First-principles data

With r²SCAN+U, we obtain for the (10-11) surface plane of CaMnTi2O6 (R3, #146) (on: cation) an adsorption energy of NH3 on a metal or metalloid ion of -1.36 eV. Calculations on the (100) surface plane of Aurivillius-phase SrBi2Ta2O9 (Cmc2_1, #36) with r²SCAN yield an adsorption energy of NH3 on a metal or metalloid ion of -1.26 eV. Calculations on the (110) surface plane of pyrochlore Lu2V2O7 (Fd-3m, #227) with r²SCAN+U yield an adsorption energy of NH3 on a metal or metalloid ion of -1.10 eV. With r²SCAN, we obtain for the (001) surface plane of Hf3GeO8 (I-42m, #121) an adsorption energy of NH3 on a metal or metalloid ion of -1.20 eV. With r²SCAN+U, we obtain for the (001) surface plane of Mn2Te3O8 (C2/c, #15) an adsorption energy of NH3 on a metal or metalloid ion of -0.65 eV. Calculations on the (010) surface of Sr3CaTi4O12 (Pm) (on: cation) with r²SCAN yield an adsorption energy of NH3 on a metal or metalloid ion of -1.04 eV. Calculations on the (110) surface plane of CdInAlO4 (Imma, #74) with r²SCAN yield an adsorption energy of NH3 on a metal or metalloid ion of -0.95 eV. Calculations on the (100) surface of Ca6ZrO8 (Fm-3m) with r²SCAN yield an adsorption energy of NH3 on a metal or metalloid ion of -0.63 eV. Calculations on the (001) surface of HfZr3O8 (I-42m) with r²SCAN yield an adsorption energy of NH3 on a metal or metalloid ion of -1.06 eV. With r²SCAN, we obtain for the (100) surface plane of Zr3SiO8 (I-42m, #121) (on: cation) an adsorption energy of NH3 on a metal or metalloid ion of -1.78 eV. Calculations on the (101) surface plane of Ba2ZnV2O8 (P2_1/c, #14) with r²SCAN+U yield an adsorption energy of NH3 on a metal or metalloid ion of -1.24 eV. Calculations on the (101) surface plane of Li4Ni2Fe5O12 (P2_1, #4) with r²SCAN+U yield an adsorption energy of NH3 on a metal or metalloid ion of -0.96 eV.